DFT results

clean GaAs(110), surface As atom (bonded to 3 Ga, and to W of the adsorbate; 0.3 Å below the adsorbate-free surface's top heavy atom) beside the adsorbed product of the step WF6 → WF5* + F*, surface concentration Γ = 0.74 nm⁻² by r²SCAN on r²SCAN+rVV10 geometries (remark: the product may have lower forms; less sure, as electrons probably drifted into a level that the hole pulls down) -> Bader charge of As (with the core hole, counting its charge) -0.77 e
CuAu-I ordered In$_{0.5}$Ga$_{0.5}$As (P$\bar{4}$m2), Be-vacancy pair (BeGa–VAs), ordered model with indium and gallium on alternate (001) planes (actual alloy mostly disordered), defect charge +2 by r2SCAN -> Bader charge of As (mean over 2 atoms 2.8 Å from the defect's centre) -1.05 e, Bader charge of As (one atom 2.9 Å from the defect's centre) -1.05 e, Bader charge of In (mean over 2 atoms 3.9 Å from the defect's centre) 0.66 e, Bader charge of Ga (one atom 4.0 Å from the defect's centre) 0.62 e, Bader charge of Ga (mean over 2 atoms 4.2 Å from the defect's centre) 0.69 e, Bader charge of As (mean over 4 atoms 4.4 Å from the defect's centre) -0.68 e